DFT results

r2SCAN run on Ba3Au3InO6 (space group R-3m, #166) finished: mean screening shift of O 1s = 1.20 eV
r2SCAN run on Ba2Fe2GeO7 (space group P21, #4), element: O finished: mean screening shift of O 1s = 1.44 eV
r2SCAN run on BaPrCuFeO5 (space group P4mm) finished: mean screening shift of O 1s = 0.86 eV